DFT results

We ran PBE0-D3(BJ)//ωB97X-D3(BJ) on gaseous WCl4(OH)⁻ (triplet, anion of: tetrachloro(hydroxo)tungsten) (remark: the singlet is spin-contaminated, so the true gap is probably about twice this) and found that its ΔE(triplet → singlet) excluding zero-point energy is 0.35 eV.
When gaseous MoOF3⁻ (triplet, anion of: trifluorooxomolybdenum) is calculated with PBE0-D3(BJ)//ωB97X-D3(BJ) (remark: the singlet is spin-contaminated, so the true gap is probably about twice this), the ΔE(triplet → singlet) excluding zero-point energy is 0.30 eV.